Calculations on tetragonal BeZnO<sub>2</sub> (I-42d, no. 122) with derived from AFQMC on cohesion (with the RPA's size correction) yield a correlation part of the cohesive energy of 1.51 eV atom⁻¹. With derived from AFQMC on cohesion (with the RPA's size correction), we obtain for Mg4ZnO5 (C2/m) a correlation part of the cohesive energy of 1.56 eV atom⁻¹. With derived from AFQMC on cohesion (with the RPA's size correction), we obtain for chalcopyrite GaCuS<sub>2</sub> a correlation part of the cohesive energy of 1.74 eV atom⁻¹. With derived from AFQMC on cohesion (with the RPA's size correction), we obtain for trigonal CdMg<sub>2</sub>O<sub>3</sub> (P-3m1, no. 164) a correlation part of the cohesive energy of 1.62 eV atom⁻¹. With derived from AFQMC on cohesion (with the RPA's size correction), we obtain for tetragonal AlZn<sub>2</sub>CuTe<sub>4</sub> (I-42m, no. 121) a correlation part of the cohesive energy of 1.37 eV atom⁻¹. Calculations on Ga2SiTe (I-42d) with derived from AFQMC on cohesion (with the RPA's size correction) yield a correlation part of the cohesive energy of 1.53 eV atom⁻¹. With derived from AFQMC on cohesion (with the RPA's size correction), we obtain for rock salt CaO a correlation part of the cohesive energy of 1.81 eV atom⁻¹. Calculations on orthorhombic AlLiSeS (Pmm2, no. 25) with derived from AFQMC on cohesion (with the RPA's size correction) yield a correlation part of the cohesive energy of 1.28 eV atom⁻¹.